Computed values

Formula; System; Method; Remark; Log10 of the reaction probability per collision from the gas (300 °C, if the layer doesn't block it)
the reaction HCOOH* → HCO* + OH* on Mo(321) precovered with 9.0 CO per nm²; 1.11 nm² cell; harmonic transition-state theory on optB88-vdW//rev-vdW-DF2; "the same calculation in rev-vdW-DF2 missed its lab check on clean surfaces' barriers; the layer has a lower arrangement that the search missed; the barrier may be too high, as the path starts above the reactants' lowest state; the layer rearranges into a higher form than its reference, and a lower one may exist; the search may have missed a lower arrangement of the layer; any barrier to entering the layer is left out"; 0.0
SiH(CH3)3* dissociation to Si(CH3)3* + H* on O/Ru(0001) with 9.8 O atoms/nm²; 1.02 nm² cell; harmonic transition-state theory on RPBE//rev-vdW-DF2; "any barrier to entering the layer is left out; may be too fast, as any rise to the separated fragments isn't counted"; -6.7
H elimination from adsorbed SiH4 to adsorbed SiH3 on Si-terminated IrSi(011) (lattice axes b < a < c) carrying 8.9 Cl/nm²; 1.57 nm² cell; harmonic transition-state theory on optB88-vdW//rev-vdW-DF2; "the same calculation in rev-vdW-DF2 missed its lab check on clean surfaces' barriers; any barrier to entering the layer is left out"; -6.3
reaction Rh(CH2CHCHCH2)(Cp)* → Rh(CH2CHCCH2)(Cp)* + H* on Rh(111) precovered with 10.2 O per nm²; 1.57 nm² cell; harmonic transition-state theory on optB88-vdW//rev-vdW-DF2; "the same calculation in rev-vdW-DF2 missed its lab check on clean surfaces' barriers; any barrier to entering the layer is left out; may be too fast, as any rise to the separated fragments isn't counted"; -0.1